Computed values

[DFT (r2SCAN)] LiOsB (lithium osmium boride) (Fdd2, no. 43), ISPIN = 1: formation energy = -0.20 eV/atom
[DFT (r2SCAN)] PmCuSi (promethium copper silicide) (P-62m, no. 189): formation energy = -0.55 eV/atom
[DFT (r2SCAN)] Rb3NaPbO4 (P-1): formation energy = -1.37 eV/atom
[DFT (r2SCAN)] Mn5Fe2S8 (Pm): formation energy = -0.90 eV/atom